tetragonal GaPSe4(100) slab [I-4], thickness t = 12.0 Å by revPBE -> electron affinity 4.09 eV
rhombohedral Mg2ZrTiS6 [R3], neutral magnesium vacancy (site 2 of 2), 40-atom simulation cell by RPBE -> calculated widest gap near the Fermi level 1.066 eV, calculated gap between filled and empty levels 0.000 eV